Simulation summary

formula; case; theory; remark; result
tantalum in place of an ruthenium atom in amorphous Ru₅₀Ti₅₀; mean value over the sites sampled; RPBE on r2SCAN geometries; "not checked against measurements; a learned potential made the glass; sites were chosen for an easy hop of the host's atom"; binding energy to a neighbouring Ru vacancy (positive if they attract) -0.24 eV
W on Ru's site in amorphous Ru50Ti50; mean over sites; PBEsol on r2SCAN geometries; "not checked against measurements; a learned potential made the glass; sites were chosen for an easy hop of the host's atom"; "binding energy to a neighbouring Ru vacancy (positive if they attract) -0.13 eV; barrier to hop into a neighbouring Ru vacancy 0.62 eV"